Calculated properties

| Crystal | Case | Theory | Remark | Result |
|---|---|---|---|---|
| Al(CH3)2/RhAl(110) adsorption system (Al/Rh-terminated, 15.8 Al/nm² preadsorbed) | surface cell area 1.01 nm² | rev-vdW-DF2 | - | shortest bond from adsorbate Al to surface Al 2.64 Å; shortest bond from adsorbate C to surface Al 2.25 Å; longest Al-C bond length within the adsorbate 2.14 Å; longest C-H bond length within the adsorbate 1.11 Å |
| Al(C2H5)3* on Al-terminated Al3Ti(110) precovered by N(CH3)2* at 2.9 nm⁻² | surface cell area 1.4 nm² | rev-vdW-DF2 | it may split as it lands | shortest bond from adsorbate Al to surface Al 3.13 Å; longest Al-C bond length within the adsorbate 2.03 Å; C-C bond length within the adsorbate 1.54 Å |
| AlH(CH3)2Cl adsorbed on Al-terminated NiAl(100) | - | rev-vdW-DF2 | a bond is so stretched that an adsorbate may be little more than its pieces; some starts fell apart, so it may be short-lived | shortest bond from adsorbate Al to surface Al 2.68 Å; shortest bond from adsorbate C to surface Al 2.04 Å; shortest bond from adsorbate Cl to surface Al 2.31 Å; shortest bond from adsorbate H to surface Al 1.73 Å; Al-C bond length within the adsorbate 1.97 Å; Al-Cl bond length within the adsorbate 2.41 Å |